Simulation summary

Compound, Symmetry, System, Functional, Result
ordered Sc0.5In0.25Al0.25N, C2/m, -1.6% uniaxial strain along [100], DFT-r2SCAN, longest distance from Sc to its first shell of neighbours 2.331 Å; mean transverse strain 0.312 %
YSc2InN4, Cmmm, +0.5% biaxial strain in the (001) plane, DFT-r2SCAN, longest distance from Sc to its first shell of neighbours 2.357 Å; strain normal to the (001) plane -0.260 %
ordered Sc0.25Ga0.5Al0.25N, Amm2, +1.5% uniaxial strain along [100], DFT-r2SCAN, longest distance from Sc to its first shell of neighbours 2.071 Å; mean transverse strain -0.413 %